Calculated properties

[r²SCAN] FeCoNi3 (Cm): formation energy = -0.06 eV per atom
[GGA-PBEsol] intermetallic La3RhNi2Sn3 (P-62m, No. 189), (10-10) facet, 19.2 Å film: density of states within about 0.2 eV of the Fermi level = 0.506 states/eV per atom